{"compound": "Th solute at the Σ7(321)[1̄11] STGB of fcc Ir", "system": "substituting for Ir 2.0 Å from the boundary plane, one solute atom per 0.83 nm²", "method": "r2SCAN", "remark": "this method missed its lab check", "E_seg relative to a substitutional site in bulk Ir (negative if bound) [eV]": -1.81}